{"compound": "NiAs-type BaO", "space_group": "P63/mmc", "system": "(10-12) surface, ending in Ba over 2 O, from the bulk band edges", "method": "r2SCAN meta-GGA", "EA [eV]": 0.40, "experimental value": "BaO (Fm-3m): electron affinity 1 eV (single crystal, approximate value, optical)"}
{"compound": "hexagonal TiBaO3", "space_group": "P63/mmc", "system": "(10-11) facet, O (out of BaO3) termination above Ba, from the bulk band edges", "method": "r2SCAN meta-GGA", "EA [eV]": 2.77, "experimental value": "TiBaO3 (phase not stated): electron affinity 3.82 eV (conduction band minimum relative to vacuum)"}